First-principles data

Task: estimate the HSE06 result for an O vacancy near the interface of amorphous La2O3 on amorphous SiO2 (5.8 Å into the amorphous SiO2 from interface 2, at a site bonded to 2 Si) (remark: one site in one model; a metastable level; this method missed its lab check; includes rebonding).
Answer: energy of the vertical +1 → 0 charge transition level measured from the valence band edge of amorphous La2O3 4.60 eV, ionic relaxation energy in charge state 0 after a vertical transition from charge state +1 3.29 eV and ΔQ = (Σ m_i ΔR_i²)^½ between charge states +1 and 0 19.6 amu^½ Å